Computed values

According to HSE06, a Sb substitutional on Ga in GaAs (lowest-energy configuration for each charge state) has an isotropic elastic dipole in charge state +2 with the Fermi level at the VBM (positive for lattice expansion) of 7.2 eV.
According to r2SCAN, a Re substitutional on Ta in cubic TaC (remark: not checked against measurements) has a diagonal component of the isotropic elastic dipole tensor, P11 = P22 = P33 (positive for lattice expansion) of -4.0 eV.
According to HSE06, a Sc substitutional on In in InP (lowest-energy configuration for each charge state) has an isotropic elastic dipole in charge state 0 (positive for lattice expansion) of 0.5 eV.
At the HSE06 level, interstitial Cl in zinc-blende GaP (F-43m) (in the lowest form on its migration path) (remark: a rival form or path lies close; not checked against measurements) shows an isotropic elastic dipole in charge state -1 with the Fermi level at the VBM (positive for lattice expansion) of 13.7 eV.
At the HSE06 level, a Sb-on-Ga antisite in GaSb (lowest-energy configuration for each charge state) (remark: not checked against measurements) shows an isotropic elastic dipole in charge state +2 with the Fermi level at the VBM (positive for lattice expansion) of 6.8 eV.
According to HSE06, a Ni substitutional on B in cubic BAs (lowest-energy configuration for each charge state) (remark: not checked against measurements) has an isotropic elastic dipole in charge state 0 (positive for lattice expansion) of 9.6 eV.
According to PBEsol, interstitial Ga in CaF2 (Fm-3m) (in the lowest form on its migration path) (remark: a rival form or path lies close; not checked against measurements) has an isotropic elastic dipole in charge state +1 with the Fermi level at the VBM (positive for lattice expansion) of 11.0 eV.
At the DD-r2SCAN level, a Fe substitutional on Zn in ZnSe (lowest-energy configuration for each charge state) (remark: not checked against measurements) shows an isotropic elastic dipole in charge state +1 with the Fermi level at the VBM (positive for lattice expansion) of 1.7 eV.
According to PBEsol, interstitial W in zincblende SiGe (chemically ordered alloy, most stable configuration on the diffusion path) (remark: not checked against measurements) has an isotropic elastic dipole in charge state 0 (positive for lattice expansion) of 1.9 eV.
At the DD-r2SCAN level, a Ti substitutional on B in c-BN (lowest-energy configuration for each charge state) (remark: not checked against measurements) shows an isotropic elastic dipole in charge state +1 with the Fermi level at the VBM (positive for lattice expansion) of 28.9 eV.
According to r2SCAN, P on Ta's site in Ta (Im-3m) (remark: the same calculation in PBEsol missed its lab check) has a diagonal component of the isotropic elastic dipole tensor, P11 = P22 = P33 (positive for lattice expansion) of -7.3 eV.
At the r2SCAN level, a substitutional N impurity paired with a substitutional Ga impurity in Ge (lowest-energy configuration for each charge state) shows an isotropic elastic dipole in charge state 0 (positive for lattice expansion) of -11.5 eV.
According to r2SCAN, a Cu substitutional on Zn in ZnTe (lowest-energy configuration for each charge state) (remark: not checked against measurements) has an isotropic elastic dipole in charge state -1 with the Fermi level at the VBM (positive for lattice expansion) of -2.8 eV.
At the HSE06 level, a substitutional Fe impurity in C (Fd-3m) (lowest-energy configuration for each charge state) shows an isotropic elastic dipole in charge state 0 (positive for lattice expansion) of 22.8 eV.